DFT results

At the r2SCAN meta-GGA level, YCoP [P63/mmc] shows a volume of 16.9 Å3/atom.

At the r²SCAN+rVV10 level, orthorhombic Sr2MnGaSe5 [Cmc2_1] shows an average QTAIM atomic volume of Sr of 18.9 Å³, an average QTAIM atomic volume of Mn of 12.0 Å³, an average QTAIM atomic volume of Ga of 13.9 Å³ and an average QTAIM atomic volume of Se of 32.2 Å³.

At the r2SCAN meta-GGA level, orthorhombic Sr2LaAu3 [Cmmm] shows a 400–700 nm absorption cross section per volume of a sphere in water in the small-particle limit of 36 μm²/μm³ and a 700–1350 nm absorption cross section per volume of a sphere in water in the small-particle limit of 7.7 μm²/μm³.

At the r2SCAN meta-GGA level, CaLaPdAu [Amm2] shows an average QTAIM atomic volume of Ca of 14.6 Å³, an average QTAIM atomic volume of La of 23.8 Å³, an average QTAIM atomic volume of Pd of 30.1 Å³ and an average QTAIM atomic volume of Au of 33.4 Å³.

According to r²SCAN+rVV10, tetragonal Ac5GaTe8 [I-4] has a mean Bader charge on gallium atoms of 0.47 e, a mean Bader charge on actinium atoms of 1.88 e and a mean Bader charge on tellurium atoms of -1.24 e.

According to r2SCAN meta-GGA, La4Ag3In2 [C2/m] has a volume of 27.7 Å3/atom.

At the r2SCAN meta-GGA level, V3SiC [Pnma] shows a d_NN(V–C) of 1.97 angstrom and a d_NN(V–Si) of 2.47 angstrom.

According to r2SCAN meta-GGA, Ta4Nb [I4/m] has a total DOS at the Fermi energy calculated with SOC of 1.31 per eV per atom and a cohesion energy calculated with SO coupling of 7.28 eV/atom.